Task: estimate the hybrid DFT (HSE06) result for monoclinic Na2O12P3SnY (space group Cc).
Answer: net magnetic moment μ 0.00 μB per atom

Q: What does DFT (r2SCAN) give for tetragonal AuSe4Y5 (space group I4/m)?
A: The modulus of rigidity is 43 GPa and the Young's modulus of elasticity is 109 GPa.

Task: estimate the DFT (r2SCAN) result for rhombohedral B3InO6 (space group R3).
Answer: ε_elec from r2SCAN 3.85

Task: estimate the HSE06+D3 result for orthorhombic Cu3NbSe2Te2 (space group Cmm2).
Answer: net magnetic moment μ 0.00 μB per atom

Q: What does band alignment (HSE06, as a correction to r2SCAN+rVV10) give for the (001) surface of Ba2CaTi3O9 (space group P4/mmm) (remark: from the mean of two faces 3.3 eV apart; about 1.8 eV more on a face of like energy; the crystal distorts in a learned potential)?
A: The HSE06 valence band offset (hole barrier) from GaAs at the most stable surface is -0.09 eV.

Task: estimate the r2SCANh result for monoclinic Mg2SSe2Zn (space group P21).
Answer: heat of formation -1.35 eV per atom

Task: estimate the DFT (r2SCAN) result for W3Al (space group Pm-3n).
Answer: heat of formation -0.08 eV per atom

Task: estimate the hybrid DFT (HSE06) result for Pt15MoSe16 (space group Fmm2).
Answer: theoretical energy band gap 0.71 eV

Q: What does DFT (r2SCAN) give for orthorhombic HfN6Sc3Ta2 (space group Cmcm)?
A: The mass density is 9.60 g/cm^3, the decomposition energy ΔE_d (compound minus competing phases) is 37 meV atom⁻¹, the crystal binding energy relative to isolated atoms is 7.16 eV per atom and the density of states at the Fermi level is 0.21 per eV per atom.

Q: What does r2SCAN+rVV10 give for GaAlSb2 (space group I-42d)?
A: The mean atomic volume is 28.8 Å³/atom.

Task: estimate the DFT (r2SCAN) result for hexagonal B6Lu2Rh9 (space group P6/mmm).
Answer: mass density 9.84 g/cm^3, decomposition energy ΔE_d (compound minus competing phases) 1 meV atom⁻¹, crystal binding energy relative to isolated atoms 6.25 eV per atom and density of states at the Fermi level 0.17 per eV per atom

Q: What does DFT (r2SCAN) give for a tetragonal CuNi2O4(110) slab (space group I41/amd)?
A: The γ_surf is 0.98 J m-2.

Task: estimate the DFT (r2SCAN) result for the (33-2) surface of Fe8Ni (space group C2/m).
Answer: γ_surf 2.66 J m-2

Task: estimate the r2SCAN+rVV10, without spin-orbit coupling, averaged at 300 K, over all directions result for monoclinic AlCuSeTe (space group Cc).
Answer: mean hole effective mass m_h* 0.56 m₀

Task: estimate the hybrid DFT (HSE06) result for tetragonal AgAl2CuS4 (space group I-42m).
Answer: net magnetic moment μ 0.00 μB per atom

Q: What does r2SCANh give for triclinic Ag7CuLa8O16 (space group P-1)?
A: The mean atomic volume is 19.2 Å³/atom.